First-principles data

At the transition-state theory with Eckart tunneling on PBE0-D3(BJ)//ωB97X-D3(BJ) level, the gas-phase abstraction Cu(hfac)(cod) + OH → Cu(cyclo[CH2CH2CHCHCH2CHCHCH])(hfac) + H2O (cod: 1,5-cyclooctadiene, hfac: hexafluoroacetylacetonate) (remark: not checked against measurements; overstated, as the saddle lies below the reactants) shows a log10 k$_{HPL}$ at 100 °C (k in cm³/molecule/s) of -9.3, a log10 k$_{HPL}$ at 200 °C (k in cm³/molecule/s) of -9.2, a log10 k$_{HPL}$ at 300 °C (k in cm³/molecule/s) of -9.2 and a log10 k$_{HPL}$ at 400 °C (k in cm³/molecule/s) of -9.3.

At the transition-state theory with Eckart tunneling on PBE0-D3(BJ)//ωB97X-D3(BJ) level, the gas-phase reaction Ta(NH$_{2}$)I$_{4}$ + NH$_{3}$ → Ta(NH$_{2}$)$_{2}$I$_{3}$ + HI (remark: the same calculation in ωB97M-V missed its lab check on rates) shows a log10 k$_{HPL}$ at 100 °C (k in cm³/molecule/s) of -15.5, a log10 k$_{HPL}$ at 200 °C (k in cm³/molecule/s) of -15.1, a log10 k$_{HPL}$ at 300 °C (k in cm³/molecule/s) of -14.8 and a log10 k$_{HPL}$ at 400 °C (k in cm³/molecule/s) of -14.5.

At the transition-state theory with Eckart tunneling on ωB97M-V//ωB97X-D3(BJ) level, the gas-phase insertion CuI + SiCl2 → Cu(SiCl2I) (remark: this method missed its lab check on rates; in ωB97M-V at 300 °C it's limited by collisions, so only an upper bound; overstated, as the saddle lies below the reactants; may be far slower at low pressure) shows a log10 k$_{HPL}$ at 100 °C (k in cm³/molecule/s) of -9.6, a log10 k$_{HPL}$ at 200 °C (k in cm³/molecule/s) of -9.5, a log10 k$_{HPL}$ at 300 °C (k in cm³/molecule/s) of -9.5 and a log10 k$_{HPL}$ at 400 °C (k in cm³/molecule/s) of -9.4.

At the transition-state theory with Eckart tunneling on ωB97M-V//ωB97X-D3(BJ) level, the gas-phase ligand exchange Ir(hfac)(CO)2 + SiH3N(CH3)2 → Ir(N(CH3)2)(CO)2 + SiH3OC(CF3)(CHC(CF3)(O)) (hfac: hexafluoroacetylacetonate) (remark: not checked against measurements; a far lower saddle may exist) shows a log10 k$_{HPL}$ at 100 °C (k in cm³/molecule/s) of -26.4, a log10 k$_{HPL}$ at 200 °C (k in cm³/molecule/s) of -23.1, a log10 k$_{HPL}$ at 300 °C (k in cm³/molecule/s) of -22.0 and a log10 k$_{HPL}$ at 400 °C (k in cm³/molecule/s) of -21.3.

According to transition-state theory with Eckart tunneling on ωB97M-V//ωB97X-D3(BJ), the gas-phase protolysis MoO2(acac)2 + CH3OH → MoO2(CH3O)(acac) + Hacac (Hacac: acetylacetone (enol), acac: acetylacetonate) (remark: this method missed its lab check on rates; overstated, as the saddle lies below the reactants) has a log10 k$_{HPL}$ at 100 °C (k in cm³/molecule/s) of -13.4, a log10 k$_{HPL}$ at 200 °C (k in cm³/molecule/s) of -13.7, a log10 k$_{HPL}$ at 300 °C (k in cm³/molecule/s) of -13.9 and a log10 k$_{HPL}$ at 400 °C (k in cm³/molecule/s) of -14.0.

At the transition-state theory with Eckart tunneling on ωB97M-V//ωB97X-D3(BJ) level, the gas-phase protolysis Co(CH2CHCH2)(CO)3 + HI → CoI(CO)3 + CH3CHCH2 (remark: this method missed its lab check on rates; needs a change of spin, so may be far slower; a path in another spin may be far faster) shows a log10(k$_{∞}$/cm³ molecule⁻¹ s⁻¹) at 100 °C on the singlet surface of -23.6, a log10(k$_{∞}$/cm³ molecule⁻¹ s⁻¹) at 200 °C on the singlet surface of -21.4, a log10(k$_{∞}$/cm³ molecule⁻¹ s⁻¹) at 300 °C on the singlet surface of -20.0 and a log10(k$_{∞}$/cm³ molecule⁻¹ s⁻¹) at 400 °C on the singlet surface of -18.9.

According to transition-state theory with Eckart tunneling on ωB97M-V//ωB97X-D3(BJ), the gas-phase ligand exchange GeH(CH3)3 + Al(CH3)3 → Ge(CH3)4 + AlH(CH3)2 (remark: not checked against measurements) has a log10 k$_{HPL}$ at 100 °C (k in cm³/molecule/s) of -29.6, a log10 k$_{HPL}$ at 200 °C (k in cm³/molecule/s) of -26.6, a log10 k$_{HPL}$ at 300 °C (k in cm³/molecule/s) of -24.5 and a log10 k$_{HPL}$ at 400 °C (k in cm³/molecule/s) of -23.1.

At the transition-state theory with Eckart tunneling on r²SCAN-D4//ωB97X-D3(BJ) level, the gas-phase abstraction Hf(N(CH3)2)3Cp + CH3 → Hf(CH3NCH2)(N(CH3)2)2Cp + CH4 (remark: not checked against measurements) shows a log10 k$_{HPL}$ at 100 °C (k in cm³/molecule/s) of -15.3, a log10 k$_{HPL}$ at 200 °C (k in cm³/molecule/s) of -15.0, a log10 k$_{HPL}$ at 300 °C (k in cm³/molecule/s) of -14.7 and a log10 k$_{HPL}$ at 400 °C (k in cm³/molecule/s) of -14.5.

At the transition-state theory with Eckart tunneling on r²SCAN-D4//ωB97X-D3(BJ) level, the gas-phase reaction SiH(CH$_{3}$)$_{3}$ + HBr → SiBr(CH$_{3}$)$_{3}$ + H$_{2}$ (remark: the same calculation in ωB97M-V missed its lab check on rates) shows a log10 k$_{HPL}$ at 100 °C (k in cm³/molecule/s) of -27.6, a log10 k$_{HPL}$ at 200 °C (k in cm³/molecule/s) of -24.5, a log10 k$_{HPL}$ at 300 °C (k in cm³/molecule/s) of -22.4 and a log10 k$_{HPL}$ at 400 °C (k in cm³/molecule/s) of -20.9.

According to transition-state theory with Eckart tunneling on ωB97M-V//ωB97X-D3(BJ), the gas-phase ligand exchange Ru(EtCp)(dmpd) + AlCl3 → Ru(dmpd)Cl + Al(EtCp)Cl2 (dmpd: 2,4-dimethylpentadienyl) (remark: not checked against measurements; in ωB97M-V at 300 °C it's limited by the products' separation, so only an upper bound; a lower saddle may exist; the pair may be trapped as a complex) has a log10 k$_{HPL}$ at 100 °C (k in cm³/molecule/s) of -36.1, a log10 k$_{HPL}$ at 200 °C (k in cm³/molecule/s) of -30.1, a log10 k$_{HPL}$ at 300 °C (k in cm³/molecule/s) of -26.2 and a log10 k$_{HPL}$ at 400 °C (k in cm³/molecule/s) of -23.5.

According to transition-state theory with Eckart tunneling on CCSD(T)//ωB97X-D3(BJ), the gas-phase abstraction SiCl(CH3)3 + Br → SiCl(CH2)(CH3)2 + HBr (remark: this method's rates of abstraction were about tenfold off measurements; a lower saddle may exist; its basis overbinds saddles with such heavy atoms, so the barrier is probably too low) has a log10 k$_{HPL}$ at 100 °C (k in cm³/molecule/s) of -19.0, a log10 k$_{HPL}$ at 200 °C (k in cm³/molecule/s) of -17.4, a log10 k$_{HPL}$ at 300 °C (k in cm³/molecule/s) of -16.3 and a log10 k$_{HPL}$ at 400 °C (k in cm³/molecule/s) of -15.5.

According to transition-state theory with Eckart tunneling on PW6B95-D3(BJ)//ωB97X-D3(BJ), the gas-phase protolysis BCl3 + CH3CH2OH → BCl2OCH2CH3 + HCl (remark: the same calculation in ωB97M-V missed its lab check on rates) has a log10 k$_{HPL}$ at 100 °C (k in cm³/molecule/s) of -17.4, a log10 k$_{HPL}$ at 200 °C (k in cm³/molecule/s) of -16.8, a log10 k$_{HPL}$ at 300 °C (k in cm³/molecule/s) of -16.3 and a log10 k$_{HPL}$ at 400 °C (k in cm³/molecule/s) of -16.0.

At the transition-state theory with Eckart tunneling on CCSD(T)//ωB97X-D3(BJ) level, the gas-phase oxidative addition RhCl(PF3) + H2S → RhH(SH)Cl(PF3) (remark: the same calculation in ωB97M-V missed its lab check on rates; in ωB97M-V at 300 °C it's limited by collisions, so only an upper bound; part of the path wasn't followed, so the barrier may be higher; needs a change of spin, so may be far slower; another path, which needs no crossing of spins, may set the rate; overstated, as the saddle lies below the reactants; may be far slower at low pressure; its basis overbinds saddles with such heavy atoms, so the barrier is probably too low) shows a log10(k$_{∞}$/cm³ molecule⁻¹ s⁻¹) at 100 °C on the singlet surface of -9.4, a log10(k$_{∞}$/cm³ molecule⁻¹ s⁻¹) at 200 °C on the singlet surface of -9.3, a log10(k$_{∞}$/cm³ molecule⁻¹ s⁻¹) at 300 °C on the singlet surface of -9.3 and a log10(k$_{∞}$/cm³ molecule⁻¹ s⁻¹) at 400 °C on the singlet surface of -9.3.

According to transition-state theory with Eckart tunneling on PW6B95-D3(BJ)//ωB97X-D3(BJ), the bimolecular oxidative-addition reaction between IrH(CO)$_{3}$(g) and SiH$_{2}$Cl$_{2}$(g) producing IrH(SiH$_{2}$Cl)Cl(CO)$_{3}$(g) (remark: the same calculation in ωB97M-V missed its lab check on rates; may be far slower at low pressure) has a log10 k$_{HPL}$ at 100 °C (k in cm³/molecule/s) of -24.0, a log10 k$_{HPL}$ at 200 °C (k in cm³/molecule/s) of -22.2, a log10 k$_{HPL}$ at 300 °C (k in cm³/molecule/s) of -21.0 and a log10 k$_{HPL}$ at 400 °C (k in cm³/molecule/s) of -20.2.

At the transition-state theory with Eckart tunneling on CCSD(T)//ωB97X-D3(BJ) level, the formation of SiBr$_{3}$SiBrF$_{2}$ from SiBr$_{4}$ and SiF$_{2}$ via gas-phase insertion (remark: the same calculation in ωB97M-V missed its lab check on rates; may be far slower at low pressure; its basis overbinds saddles with such heavy atoms, so the barrier is probably too low) shows a log10 k$_{HPL}$ at 100 °C (k in cm³/molecule/s) of -24.1, a log10 k$_{HPL}$ at 200 °C (k in cm³/molecule/s) of -22.1, a log10 k$_{HPL}$ at 300 °C (k in cm³/molecule/s) of -20.7 and a log10 k$_{HPL}$ at 400 °C (k in cm³/molecule/s) of -19.7.

According to transition-state theory with Eckart tunneling on PW6B95-D3(BJ)//ωB97X-D3(BJ), the gas-phase ligand exchange Mo((CH3)3CN)2Cl2 + Si2H6 → MoH((CH3)3CN)2Cl + SiH3SiH2Cl (remark: not checked against measurements) has a log10 k$_{HPL}$ at 100 °C (k in cm³/molecule/s) of -26.0, a log10 k$_{HPL}$ at 200 °C (k in cm³/molecule/s) of -23.7, a log10 k$_{HPL}$ at 300 °C (k in cm³/molecule/s) of -22.2 and a log10 k$_{HPL}$ at 400 °C (k in cm³/molecule/s) of -21.2.

According to transition-state theory with Eckart tunneling on ωB97M-V//ωB97X-D3(BJ), Sn(C$_{2}$H$_{5}$)(CH$_{3}$)$_{3}$ + Zn(C$_{2}$H$_{5}$)$_{2}$ → Sn(C$_{2}$H$_{5}$)$_{2}$(CH$_{3}$)$_{2}$ + Zn(C$_{2}$H$_{5}$)(CH$_{3}$) (gas-phase ligand exchange) (remark: not checked against measurements) has a log10 k$_{HPL}$ at 100 °C (k in cm³/molecule/s) of -35.2, a log10 k$_{HPL}$ at 200 °C (k in cm³/molecule/s) of -31.2, a log10 k$_{HPL}$ at 300 °C (k in cm³/molecule/s) of -28.6 and a log10 k$_{HPL}$ at 400 °C (k in cm³/molecule/s) of -26.7.

At the transition-state theory with Eckart tunneling on r²SCAN-D4//ωB97X-D3(BJ) level, the gas-phase addition W((CH3)3CN)2(N(CH3)2)2 + H2 → WH((CH3)3CNH)((CH3)3CN)(N(CH3)2)2 (remark: not checked against measurements; may be far slower at low pressure) shows a log10 k$_{HPL}$ at 100 °C (k in cm³/molecule/s) of -30.7, a log10 k$_{HPL}$ at 200 °C (k in cm³/molecule/s) of -27.1, a log10 k$_{HPL}$ at 300 °C (k in cm³/molecule/s) of -24.6 and a log10 k$_{HPL}$ at 400 °C (k in cm³/molecule/s) of -22.8.

According to transition-state theory with Eckart tunneling on PW6B95-D3(BJ)//ωB97X-D3(BJ), the SiH(CH$_{2}$)(CH$_{3}$)$_{2}$ + HCl abstraction channel of the gas-phase Cl + SiH(CH$_{3}$)$_{3}$ reaction has a log10 k$_{HPL}$ at 100 °C (k in cm³/molecule/s) of -9.5, a log10 k$_{HPL}$ at 200 °C (k in cm³/molecule/s) of -9.6, a log10 k$_{HPL}$ at 300 °C (k in cm³/molecule/s) of -9.8 and a log10 k$_{HPL}$ at 400 °C (k in cm³/molecule/s) of -10.0.

According to transition-state theory with Eckart tunneling on PBE0-D3(BJ)//ωB97X-D3(BJ), the gas-phase reaction Mo(cyclo[CH2CHCHCHCHCHCH])(CO)2 + Si(NH2)(OSiH3)3 → MoH(NHSi(OSiH3)3)(cyclo[CH2CHCHCHCHCHCH])(CO)2 (second reactant: a molecular model of an amino group on oxide; surface modeled: silicon oxynitride) (remark: not checked against measurements) has a log10 k$_{HPL}$ at 100 °C (k in cm³/molecule/s) of -17.9, a log10 k$_{HPL}$ at 200 °C (k in cm³/molecule/s) of -17.8, a log10 k$_{HPL}$ at 300 °C (k in cm³/molecule/s) of -17.7 and a log10 k$_{HPL}$ at 400 °C (k in cm³/molecule/s) of -17.7.

According to transition-state theory with Eckart tunneling on PBE0-D3(BJ)//ωB97X-D3(BJ), the gas-phase ligand exchange Co(acac)2 + SiH2I2 → Co(acac)I + SiH2IOC(CH3)(CHC(CH3)(O)) (acac: acetylacetonate) (remark: not checked against measurements) has a log10 k$_{HPL}$ at 100 °C (k in cm³/molecule/s) of -18.3, a log10 k$_{HPL}$ at 200 °C (k in cm³/molecule/s) of -17.9, a log10 k$_{HPL}$ at 300 °C (k in cm³/molecule/s) of -17.6 and a log10 k$_{HPL}$ at 400 °C (k in cm³/molecule/s) of -17.3.

At the transition-state theory with Eckart tunneling on r²SCAN-D4//ωB97X-D3(BJ) level, the Pt(CH$_{2}$)(CH$_{3}$)(CO)$_{2}$ + OH abstraction channel of the gas-phase O + Pt(CH$_{3}$)$_{2}$(CO)$_{2}$ reaction (remark: not checked against measurements) shows a log10 k$_{HPL}$ at 100 °C (k in cm³/molecule/s) of -9.3, a log10 k$_{HPL}$ at 200 °C (k in cm³/molecule/s) of -9.4, a log10 k$_{HPL}$ at 300 °C (k in cm³/molecule/s) of -9.6 and a log10 k$_{HPL}$ at 400 °C (k in cm³/molecule/s) of -9.8.

At the transition-state theory with Eckart tunneling on PW6B95-D3(BJ)//ωB97X-D3(BJ) level, Mo(CH$_{3}$)$_{3}$Cl$_{2}$ + Al(CH$_{3}$)$_{3}$ → Mo(CH$_{3}$)$_{4}$Cl + Al(CH$_{3}$)$_{2}$Cl (gas-phase ligand exchange) (remark: not checked against measurements; a lower saddle may exist; overstated, as the saddle lies below the reactants) shows a log10 k$_{HPL}$ at 100 °C (k in cm³/molecule/s) of -13.6, a log10 k$_{HPL}$ at 200 °C (k in cm³/molecule/s) of -13.9, a log10 k$_{HPL}$ at 300 °C (k in cm³/molecule/s) of -14.0 and a log10 k$_{HPL}$ at 400 °C (k in cm³/molecule/s) of -14.1.

According to transition-state theory with Eckart tunneling on ωB97M-V//ωB97X-D3(BJ), the gas-phase abstraction ScCp2Cl + H → ScCp2 + HCl (remark: not checked against measurements) has a log10 k$_{HPL}$ at 100 °C (k in cm³/molecule/s) of -14.6, a log10 k$_{HPL}$ at 200 °C (k in cm³/molecule/s) of -13.7, a log10 k$_{HPL}$ at 300 °C (k in cm³/molecule/s) of -13.1 and a log10 k$_{HPL}$ at 400 °C (k in cm³/molecule/s) of -12.6.